harmonic transition-state theory on rev-vdW-DF2 gives the reaction CCHCHCHC(C)O* + O* → CCHCHCC(C)O* + OH* on the Ir(211) surface (remark: this method missed its lab check on barriers) a log10 of the forward rate constant in s⁻¹ (200 °C, per site at unit coverages) of -3.2, a log10 of the forward rate constant in s⁻¹ (300 °C, per site at unit coverages) of -0.3, a log10 of the forward rate constant in s⁻¹ (400 °C, per site at unit coverages) of 1.8 and a log10 of the backward rate constant in s⁻¹ (300 °C, per site at unit coverages) of 0.8.
HSE06 at r²SCAN's lattice gives magnesium on the silicon site next to a silicon-on-nitrogen antisite (MgSi–SiN) in β-silicon nitride (charge -2, C1 but nearly Cs symmetry, local vibrational mode: the 3rd highest of 4 found about its light atoms, mostly of atoms other than the defect's Mg) (remark: further local modes may be missing; may lie within the host's longitudinal optical band) a harmonic wavenumber of 1186 cm-1.
PBEsol ΔSCF on r²SCAN+rVV10 geometries gives a C atom (in a molecule with no bond to the surface; bonded to 3 H and N; one of 6 alike) of intact adsorbed HfCp(NMe2)3 on amorphous SiO2 with 4.1 Si-CH3 groups/nm² (coverage 0.69 per nm²) (remark: its lab check passed, but had no case like this; one small patch, and a learned potential made the glass) a core-level C 1s binding energy (from the vacuum level of the adsorbate-free surface, calibrated to one measured line) of 289.83 eV.
r²SCAN+rVV10 gives the reaction [C2H5O]* + Hf(MeCp)2Me(OMe) → Me* + [C2H5O]Hf(MeCp)2(OMe) (Hf(MeCp)2Me(OMe) = methoxo(methyl)bis(methylcyclopentadienyl)hafnium) at a full inhibitor layer of ethanol (bound by EtOH → C2H5O* + ½ H2; 4.7 per nm²) on bare Cu(111) slab (1.48 nm² cell) (remark: not checked against measurements) a reaction energy (from the separated reactants to the adsorbed products) of -1.20 eV.
r2SCAN predicts that an extra Zn atom in amorphous Al2SiO5 (Fermi level at mid-gap) (remark: not checked against measurements; a learned potential made the glass) has a most stable charge state of 2 e.
transition-state theory on r²SCAN+rVV10 gives the reaction [C4H9S]* + MoCl5 → Cl* + [C4H9S]MoCl4 at a full inhibitor layer of butanethiol (bound by BuSH → C4H9S* + H*; 0.8 per nm²) on bare a-HfO2 (1.19 nm² cell, gas at 10 Pa) (remark: not checked against measurements; one patch of a glass that a learned potential made; with estimated vibrations) a Arrhenius activation energy of the reaction from the adsorbed state (400 °C) of 1.39 eV, a log10 of the prefactor of the reaction from the adsorbed state in s⁻¹ (400 °C) of 13.2, a log10 of the rate constant of the reaction from the adsorbed state in s⁻¹ (400 °C) of 2.8, a log10 of the reverse rate constant in s⁻¹ (400 °C) of 8.1, a Arrhenius activation energy of desorption of the gaseous product (400 °C) of 1.06 eV and a log10 of the prefactor of desorption of the gaseous product in s⁻¹ (400 °C) of 18.6.
RPBE//rev-vdW-DF2 gives surface-bound CH3OH on silicon-terminated C54-TiSi2(111) (remark: the same calculation in rev-vdW-DF2 missed its lab check) an adsorption energy (negative if bound) of 0.09 eV and a formation energy (against CH4(g), H2O(g) and H2(g)) of 1.38 eV.
PBEsol + spin-orbit coupling + Landauer transport predicts that the (109)[010] symmetric tilt GB in C11b-structure WSi2 (remark: the same calculation in r2SCAN missed its lab check on pure metals' clean boundaries; sensitive to the cell, as the crystal has few channels) has a specific resistance of 6.80 fΩ m², a mean electron reflection probability of 51.8 % and a Landauer conductance per area of 0.07616 ×10¹⁵ S/m².
r²SCAN-D4//ωB97X-D3(BJ) predicts that the electron-impact fragmentation of Ni(PF3)4 gas into the positive ion Ni(PF3)3⁺ and the negative ion PF3⁻ (remark: not checked against measurements; the double hybrid and the other functionals disagree) has a thermochemical threshold energy at 0 K of 10.20 eV.
r²SCAN ΔSCF on r²SCAN+rVV10 geometries predicts that a C atom (in C3H9Si; bonded to 3 H and Si; one of 3 alike) of reacted SiMe3(OMe) (split into C3H9Si (on O) and CH3O (on Mo)) on Mo(110), with half a layer of O in threefold hollows (2×1) (coverage 0.89 per nm²) (remark: its lab check passed, but had no case like this; other products may be lower) has a core-level C 1s binding energy (from the Fermi level, calibrated to one measured line) of 284.14 eV.
r²SCAN+rVV10 gives the coincidence interface of C54 TiSi2(001) with bcc Ta(110) (matched at 6:15 surface cells, rotated by 10.7°, Ta strained by 1.6% and 0.2%, with a the shortest axis and c the longest) (remark: not checked against measurements; an idealized interface; its electronic or magnetic state is unsure) a work of cleaving inside the TiSi2, leaving its interfacial layer attached of 3.46 J/m².
r²SCAN + a Boltzmann size-effect model gives Rh2Si (space group Pnma, orthorhombic) ((001) top surface, current along [010], single crystal with fully diffuse surfaces) (remark: not checked against measurements; its bulk resistivity comes from a calculation that missed its lab check) a square-wire resistivity at 295 K (5 nm wide) of 98.6 μΩ cm, a square-wire resistivity at 295 K (10 nm wide) of 80.2 μΩ cm and a square-wire resistivity at 295 K (20 nm wide) of 71.4 μΩ cm.